First-principles data

amorphous multicomponent oxide with In, Ga and Zn cations in a mole ratio of 5:1:6, O atom (neighbours Zn at 1.98 Å (which has 4 O), Zn at 1.98 Å (4 O), Zn at 2.04 Å (4 O), In at 2.09 Å (5 O); 3.14 Å from the defect) at an O vacancy holding one H (charge +1; as H on metal; the missing O was bonded to 1 In, 1 Ga and 1 Zn; nearest metals Zn at 1.8 Å, Ga at 2.0 Å, In at 2.7 Å, Zn at 3.3 Å and Zn at 3.4 Å) by HSE06 on r²SCAN geometries (remark: such values missed their lab check; a learned potential made the glass) => C_Q(¹⁷O) 2.34 MHz, quadrupole asymmetry parameter η 0.70